First-principles data

We ran r2SCAN+rVV10 on r2SCAN geometries on a-C:H (36% H) containing one added Ga atom (charge +1, Fermi level at mid-gap, mean over cells' lowest sites) (remark: not checked against measurements; the glass is a bond-switching model; the glass settled further in some cells) and found that its E_sol (ref. bulk Ga) is 2.59 eV and its incorporation energy relative to an isolated Ga atom is -0.45 eV.

When substitutional Co in cubic columbium (space group Im-3m) is calculated with optB86b-vdW on r2SCAN geometries (remark: not checked against measurements), the dissolution energy of Co, referenced to bulk Co is -0.07 eV.

When interstitial N in orthorhombic titanium disilicide (space group Fddd) (most stable site, N next to 2 Si and 1 Ti, N taken from N2 gas) is calculated with r2SCAN+rVV10 on rescaled r2SCAN geometries (remark: not checked against measurements), the solution energy E_sol excluding zero-point energy is 0.47 eV and the ZPE-corrected solution energy (ZPE from r2SCAN) is 0.51 eV.

We ran r2SCAN+rVV10 on one H2 molecule in SiO2 with an amorphous structure (at one cell's lowest site, centred 3.03 Å from the nearest atom of the undisturbed glass, closest contact H to O 2.74 Å) (remark: not checked against measurements; a learned potential made the glass) and found that its incorporation energy E_inc (free-gas reference, negative means bound) is -0.12 eV and its zero-point correction to the dissolution energy is 0.05 eV.

We ran r2SCAN on r2SCAN+rVV10 geometries on one HF molecule in organosilicate glass (SiCOH) with two methyl groups to three Si (modelled as Si27C18O45H54) (at one cell's lowest site, centred 2.12 Å from the nearest atom of the undisturbed glass, closest contact H to O 1.59 Å) (remark: not checked against measurements; the glass is a bond-switching model) and found that its incorporation energy E_inc (free-gas reference, negative means bound) is -0.41 eV.

When an Ru atom dissolved interstitially in amorphous LaAlO3 (charge +4, Fermi level at mid-gap, mean over cells' lowest sites) is calculated with r²SCAN (remark: not checked against measurements; a learned potential made the glass), the E_sol (ref. bulk Ru) is 4.45 eV and the incorporation energy relative to an isolated Ru atom is -1.83 eV.

We ran r2SCAN on rescaled RPBE geometries on the bound vacancy–carbon pair in cubic elemental iron (space group Im-3m) (ferromagnetic, C next to 5 Fe, including the vacancy's formation, C taken from diamond) (remark: not checked against measurements; this functional tends to overestimate metals' moments) and found that its solution energy E_sol excluding zero-point energy is 2.29 eV.

We ran HSE06 on r2SCAN geometries on an Mg atom dissolved interstitially in amorphous TiO2 (charge +2, Fermi level at mid-gap, mean over cells' lowest sites) (remark: not checked against measurements; a learned potential made the glass) and found that its incorporation energy relative to an isolated Mg atom is -7.23 eV.

We ran RPBE on r2SCAN geometries on substitutional W in hexagonal hafnium metal (space group P6_3/mmc) (remark: not checked against measurements) and found that its dissolution energy of W, referenced to bulk W is 1.34 eV.

We ran r²SCAN on an Y atom dissolved interstitially in amorphous TiN (relaxed from the largest voids, mean over sites) (remark: not checked against measurements; a learned potential made the glass; the glass settled further at some sites) and found that its E_sol (ref. bulk Y) is -1.06 eV.

We ran DD-PBE0 on r2SCAN geometries on an interstitial Co atom in porous organosilicate glass (SiCOH) with two methyls per three Si atoms (charge +2, Fermi level at mid-gap, mean over cells' lowest sites) (remark: not checked against measurements; the glass is a bond-switching model) and found that its incorporation energy relative to an isolated Co atom is -1.37 eV.

We ran RPBE on r2SCAN geometries on substitutional Co in cubic wolfram (space group Pm-3n) (the lowest of the inequivalent sites) (remark: not checked against measurements) and found that its dissolution energy of Co, referenced to bulk Co is 0.55 eV.

We ran RPBE on rescaled r2SCAN geometries on O trapped at a vacancy in Pd (space group Fm-3m) (O next to 3 Pd, including the vacancy's formation, O taken from H2O with release of H2) (remark: not checked against measurements; run without spin, though r2SCAN would give the crystal moments) and found that its solution energy E_sol excluding zero-point energy is 3.57 eV and its ZPE-corrected solution energy (ZPE from r2SCAN) is 3.35 eV.

When an extra Al atom in organosilicate glass (SiCOH) with CH2 as a quarter of its bridges (charge +3, Fermi level at mid-gap, mean over cells' lowest sites) is calculated with r²SCAN (remark: not checked against measurements; the glass is a bond-switching model), the E_sol (ref. bulk Al) is 6.09 eV and the incorporation energy relative to an isolated Al atom is 2.50 eV.

When the bound C–vacancy pair, with the vacancy on the Ti site, in orthorhombic titanium monosilicide (space group Pnma) (C next to 2 Si and 3 Ti, including the vacancy's formation, C taken from CH4 with release of H2, removed Ti referred to the pure element) is calculated with r2SCAN+rVV10 on rescaled r2SCAN geometries (remark: not checked against measurements), the solution energy E_sol excluding zero-point energy is 5.89 eV and the ZPE-corrected solution energy (ZPE from r2SCAN) is 5.33 eV.

We ran PBEsol on r2SCAN geometries on Al on Ti's site in Ti5Si3 (space group P63/mcm) (the lowest of the inequivalent sites, rich limits set by the pure elements or spontaneous vacancies, ignoring other compounds) (remark: not checked against measurements) and found that its dissolution energy of Al from bulk Al (Ti-rich) is 1.19 eV and its dissolution energy of Al from bulk Al (Si-rich) is -0.15 eV.

We ran PBEsol on r2SCAN geometries on Mo on Al's site in TiAl3 (space group I4/mmm) (the lowest of the inequivalent sites) (remark: not checked against measurements) and found that its solution energy of Mo relative to bulk Mo and bulk Al is 0.98 eV.